scheelite ThGeO4
functional: DFT (PBE)
mass density: 7.83 g/cm3
ΔE vs. competing phases: 24 meV/atom
energy of cohesion: 6.50 eV atom⁻¹
experiment: density = 8.05 g/cm³ (scheelite (α), X-ray density)